DFT results

| Crystal | Symmetry | Case | Functional | Magnetic moment per atom [μB per atom] |
|---|---|---|---|---|
| PuSe2 | P4/nmm, no. 129 | +1.5% biaxial strain in the (001) plane, other dimensions held | TASK | 1.7 |